DFT results

With r2SCAN+SOC, we obtain for the (111) surface of USn3 [Pm-3m] (7.9 Å film) (remark: not the ground state; doubtful) a magnetic moment per atom of 0.64 μB/atom. Calculations on TiHg [P4/mmm] with vdW-DF-cx (remark: doubtful) yield a magnetic moment per atom of 0.37 μB/atom. Calculations on a (100) thin film of Ga5Mn2 (thickness ≈ 9 Å, In substituted for the outermost Ga) with DFT (PBEsol) yield a magnetic moment per atom of 0.68 μB/atom. Calculations on Ir6WMn [No. 187] with DFT-LDA (remark: not the ground state) yield a magnetic moment per atom of 0.29 μB/atom. Calculations on Ni3Fe2Mn(1 0 1) surface [No. 123] (4.8-Å-thick slab) with HSE06 hybrid DFT yield a magnetic moment per atom of 2.14 μB/atom. With HSE06 hybrid DFT, we obtain for a (110) thin film of In4Eu (≈9-Å-thick layer) a magnetic moment per atom of 1.45 μB/atom. With DFT (PBEsol), we obtain for CrWO4(0 1 0) surface [No. 65] (10.0-Å-thick slab) (remark: not the ground state) a magnetic moment per atom of 0.53 μB/atom. With DFT (PBEsol), we obtain for the (110) surface of Co5Pt4 [I4/mmm] (11.1 Å film) a magnetic moment per atom of 1.19 μB/atom. With HISS, we obtain for PdMnO4 [No. 12] (remark: not the ground state) a magnetic moment per atom of 0.50 μB/atom. Calculations on Mn2La2CGe2(0 1 0) surface [No. 12] (4.1-Å-thick slab) with r2SCAN meta-GGA yield a magnetic moment per atom of 1.21 μB/atom. With r2SCAN+D3(BJ), we obtain for a nanosheet of ULi2Br6 [No. 163] (2-layer) (remark: not the ground state) a magnetic moment per atom of 0.22 μB/atom. With r2SCAN meta-GGA, we obtain for a (110) thin film of CuTiZr (thickness ≈ 9 Å, Au substituted for the outermost Cu) a magnetic moment per atom of 0.36 μB/atom. With HSE06 hybrid DFT, we obtain for PtNi2Co8 [No. 12] (remark: doubtful: the cells may be in different spin or electronic states, so their differences needn't come from the stated change) a magnetic moment per atom of 1.62 μB/atom. With DFT-LDA, we obtain for a (100) thin film of AgTiZr (thickness ≈ 9 Å, Cu substituted for the outermost Ag) a magnetic moment per atom of 0.12 μB/atom. Calculations on NiAgCu3 [Cm] with mBEEF yield a magnetic moment per atom of 0.09 μB/atom. Calculations on a (11-20) film of Pt7Ni2 (about 7 Å thick ({211} on the underlying cubic axes), with Ir for the outermost Pt) with DFT-LDA yield a magnetic moment per atom of 0.20 μB/atom.